Calculated properties

crystal; system; functional; remark; result
amorphous SiO2 surface with a coverage of 4.1 OH/nm²; "etch step (*O)SiF3 + CF4(g) → *OCF3 + SiF4(g) (CF4 breaking the last Si-O back bond; once the site has reacted with 2 HF), at the Si that starts bonded to F at 1.56, F at 1.57, F at 1.57 and O at 1.60 Å, whose 1.60 Å bond breaks, 1.45 nm² cell"; HSE06-D3(BJ)//r2SCAN+rVV10; "not checked against measurements; a better way to the gas may need less; one patch of a glass that a learned potential made; one site of one small amorphous model; the surface is metastable, as it has a lower form"; desorption energy E_des of the volatile product 0.24 eV
Ru(0001) at a terrace loading of 4.0 Cl/nm²; etch step *RuCl2 + *Cl → RuCl3(g) (the Ru is an adatom, and takes Cl from the terrace), 1.01 nm² cell; r2SCAN+rVV10; "not checked against measurements; a structure isn't fully relaxed; other bonds change too; the open-shell product is less sure"; desorption energy of the gas-phase product from its most stable adsorbed configuration found 5.01 eV